GaBP2 (P-4m2), (001) plane strained biaxially by -2% by PET-MAD-S 1.6 (machine-learned potential) => E_strained − E_unstrained 9.143 meV atom⁻¹, mean in-plane stress (negative in compression) -4.829 GPa
InNbS3, sheet, in-plane strain: +1.5%, biaxial by MACE-MPA-0 (machine-learned potential) => E_strained − E_unstrained 2.312 meV atom⁻¹, mean normal membrane stress (tension positive) 0.998 N/m
GaInO3 (R32), -0.75% [0001] uniaxial strain by PBEsol => E_strained − E_unstrained 0.452 meV atom⁻¹, uniaxial stress (+ tensile, − compressive) -1.476 GPa
θ-Al2O3 (C2/m), (001) plane strained biaxially by +2% by PBEsol => E_strained − E_unstrained 8.816 meV atom⁻¹, mean in-plane stress (negative in compression) 7.683 GPa
Cd2SeS (P-4m2), (001) plane strained biaxially by +1.5% by PBEsol => E_strained − E_unstrained 1.496 meV atom⁻¹, mean in-plane stress (negative in compression) 0.670 GPa
W2Mo5 (C2/m), -1% uniaxial strain along [001] by EAM (force field) => E_strained − E_unstrained 1.763 meV atom⁻¹, uniaxial stress (+ tensile, − compressive) -3.582 GPa
HfWC2 (R-3m), (11-20) plane strained biaxially by +2.4% by PET-MAD-S 1.6 (machine-learned potential) => E_strained − E_unstrained 19.44 meV atom⁻¹, mean in-plane stress (negative in compression) 11.13 GPa
GeSi3O8 (C2), -0.5% biaxial strain in the (001) plane by MACE-MPA-0 (machine-learned potential) => E_strained − E_unstrained 0.137 meV atom⁻¹, mean in-plane stress (negative in compression) -0.275 GPa